Computed values

According to DFT-HSE06, Ba2Ag2S2Se (C2/m) (+3% biaxial strain in the (001) plane) has a theoretical bandgap of 1.97 eV.
At the PBEsol+SOC level, MgLaCo2P2 (P-3m1) shows an average DOS within approximately ±0.2 eV of the Fermi level of 0.594 states/eV per atom.
At the DFT-HSE06 level, orthorhombic Eu-Sc-Zn compound EuScZn₄ (Pmmm, no. 47) shows an incompressibility of 50 GPa.
According to HSE06+D3(BJ), trigonal TiSnS₃Te (P3m1, no. 156) has an average DOS within approximately ±0.2 eV of the Fermi level of 0.377 states/eV per atom.